[r²SCAN] ordered CdS0.5Se0.5 [R3m, rhombohedral], H_i⁰ defect, relative to the pure elements, supercell of 48 atoms: E_form = 1.88 eV